DFT results

Within GLLB-SC, orthorhombic Si2CN4 (Aea2, orthorhombic) is found to have a computed minimum direct band gap of 7.155 eV.
Within DFT-LDA, an atomically thin sheet of trigonal AsSbCl3I3 (P3, trigonal) (2-layer) (remark: doubtful) is found to have an E_vac − E_VBM of 6.92 eV.
Within r2SCAN+D3(BJ), orthorhombic ZnSn3O4 (Pmm2, orthorhombic) is found to have a harmonic average of the effective mass of holes over crystal directions of 0.544 m_e.
A Sb atom occupying a Te lattice site in a sheet of WTe2 (doped with 4.17% antimony, biaxially strained in-plane by +1%) was studied in DFT (PBEsol), where its vertical distance between the top and bottom atoms equals 3.767 angstrom, its average distance from the impurity site to the 3 nearest atoms equals 2.766 angstrom and its areal strain based on area per atom equals 0.000 %.
Within revPBE, a film with its surfaces parallel to the (001) planes of CdO (approx. thickness 12 Å, Fe instead of the outermost Cd) is found to have a magnetic moment of 0.83 Bohr magnetons per atom.
The (100) surface of CoNi3 (I4/mmm) (3.5 Å film) was studied in MEAM (force field), where its surface energy per unit area equals 1.93 J/m2.
Within DFT-LDA, trigonal ordered GaP0.5As0.5(11-20) (P3m1, trigonal) (3.9 Å thick) is found to have an EA of 3.89 eV.
rhombohedral Al2AsBi(11-20) (R3m, rhombohedral) (6.4 Å thick) was studied in r2SCAN meta-GGA, where its E_vac − EF equals 4.91 eV.
trigonal ordered Ga0.5Al0.5N(11-20) (P3m1, trigonal) (9.5 Å thick) was studied in DFT (PBE), where its E_vac − E_VBM equals 5.80 eV.
triclinic ordered Al0.5In0.5P3O9 (P1, triclinic) was studied in PBE+D3, where its atomic volume equals 12.4 A^3/atom.
Within PW91, tetragonal WGeSi(110) (I4mm, tetragonal) (9.2 Å thick) is found to have an E_vac − EF of 4.42 eV.
beta-Ge3N4(0001) (P63/m, hexagonal) (4.6 Å thick) was studied in PBE+D3(BJ) (remark: doubtful: it includes the strain energy of another functional's geometry), where its surface energy per unit area equals 2.25 J/m2.
rhombohedral Al5N2P2As(11-20) (R3m, rhombohedral) (3.6 Å thick) was studied in r2SCAN meta-GGA, where its E_vac − E_VBM equals 5.65 eV.
A sheet of Al5InTe3Se3 was studied in LAK (remark: doubtful), where its EA equals 3.62 eV.
Within DFT (PBE), a (110)-oriented surface of blue gold (In2Au) (9.2 Å thick) is found to have an E_vac − EF of 4.10 eV.
cubic AlCo4Ti (F-43m, cubic) was studied in DFT-LDA, where its mean density of states in a window of roughly ±0.4 eV centred on EF equals 1.313 states/eV per atom.